Calculated properties

tetragonal germanium(IV) oxide, N incorporated on the O sublattice next to As incorporated on the Ge sublattice, charge +1, spin 1/2, about Cs symmetry, nucleus: Ge with 5 O at 1.86 to 1.88 Å and 1 N at 1.97 Å, 1.97 Å from the atom with the most spin by DD-PBE0 on HSE06 geometries → nuclear quadrupole coupling constant CQ of ⁷³Ge -10.6 MHz, spin density integrated over the atom's Voronoi cell -0.007 electrons
beta-gallium sesquioxide (C2/m), N incorporated on the O sublattice next to Ge incorporated on the Ga sublattice, charge +1, spin 1/2, on the Ga site with 4 O at a mean 1.84 Å and the O site with 3 Ga at a mean 1.87 Å, about C1 symmetry, nucleus: Ge with 3 O at 1.76 to 1.77 Å and 1 N at 1.83 Å, part of the defect, 1.83 Å from the atom with the most spin by PBEsol on HSE06 geometries → nuclear quadrupole coupling constant CQ of ⁷³Ge -21.4 MHz, spin density integrated over the atom's Voronoi cell 0.001 electrons
carbon (C) (Fd3̄m), Ge–vacancy pair, charge +1, spin 1/2, about C2h symmetry, nucleus: Ge with 6 C at 2.02 to 2.04 Å, part of the defect, 2.02 Å from the atom with the most spin by PBEsol on HSE06 geometries (remark: the sign means little, as η is near 1) → nuclear quadrupole coupling constant CQ of ⁷³Ge 17.1 MHz
baddeleyite (zirconium(IV) oxide), Ge incorporated on the Zr sublattice next to Cl incorporated on the O sublattice, charge 0, spin 1/2, on the O site with 3 Zr at a mean 2.09 Å, about C1 symmetry, nucleus: Ge with 4 O at 1.82 to 2.16 Å and 1 Cl at 2.43 Å, part of the defect and with the most spin by r2SCAN on HSE06 geometries (remark: this charge is never the stable one; the sign means little, as η is near 1) → nuclear quadrupole coupling constant CQ of ⁷³Ge -31.0 MHz